First-principles data

| Compound | Symmetry | Case | Method | Remark | Result |
|---|---|---|---|---|---|
| CaPdSn | Pnma, No. 62 | point defect V_Pd⁰, Pd-rich growth conditions | r²SCAN | - | formation energy E_f 1.8 eV |
| Rb₅LiO₂Te | P4/mmm, No. 123 | point defect V_Rb, at (0, 0, 0) on Wyckoff site 1a, growth optimized to form this defect | r2SCAN+rVV10 with HSE06 band edges | further charges may be stable | energy of defect formation with the Fermi level at the gap centre 1.44 eV |
| CaZrV₂O₈ | I-4m2, No. 119 | point defect Ho_Ca, under the most favorable growth conditions for the defect | r2SCAN with HSE06 band edges | further charges may be stable | energy of defect formation with the Fermi level at the gap centre -1.03 eV |
| BaTb₂S₄ | Pnma, No. 62 | point defect Tb_Ba, under the most favorable growth conditions for the defect | r2SCAN+rVV10 with HSE06 band edges | - | energy of defect formation with the Fermi level at the gap centre -0.36 eV |
| BaLaAuTe₂S(130) surface | Cmcm, No. 63 | terminated by Au over S | r2SCAN+rVV10 | - | surface energy γ 0.5 J/m^2 |
| BaAu₂P₄ | Fddd, No. 70 | point defect C_P | HSE06 | - | donor level (+1/0) above Ev 0.22 eV; donor level (+1/0) below Ec 0.47 eV; acceptor level (0/-1) above Ev 0.61 eV; acceptor level (0/-1) below Ec 0.08 eV |
| Pt₃Ge(110) surface | I4/mcm, No. 140 | terminated by half a layer of Pt over Pt | r²SCAN | - | surface energy γ 1.7 J/m^2 |
| Ca₄PtO₆(01-12) surface | R-3c, No. 167 | terminated by half a layer of O over half a layer of PtO and Ca | r²SCAN | - | calculated surface electronic gap 0.00 eV |